DFT results

With RPBE//r2SCAN+rVV10, we obtain for the reaction O-H* + SiPh(OMe)3 → O-SiPh(OMe)2* + MeOH (first ligand exchange) on a-SiO2 surface, OH coverage 4.1 nm⁻² (1.45 nm² cell) (remark: r2SCAN+rVV10 missed its lab check on barriers; one patch of a glass that a learned potential made) an activation barrier (from the adsorbed state) of 1.69 eV, a transition-state energy (relative to the separated reactants) of 1.93 eV, a reverse barrier (from the adsorbed products) of 1.64 eV and an overall barrier (largest rise from any state to a later one, desorption included) of 1.93 eV. With HSE06-D3(BJ)//r2SCAN+rVV10 with a CCSD(T) cluster correction, we obtain for the etch step (*Si)(*SiH)2SiH + H2O(g) → (*Si)(*SiH)SiH(OH) + *SiH2 (H2O breaking the Si-Si chain bond) on H/Si(110) at a coverage of one H on every top-layer Si atom (1.25 nm² cell) (remark: r2SCAN+rVV10 missed its lab check on barriers) an activation barrier (from the adsorbed state) of 2.07 eV, a transition-state energy (relative to the separated reactants) of 1.95 eV, a reverse barrier of 1.73 eV and an overall barrier (largest rise from any state to a later one) of 2.07 eV.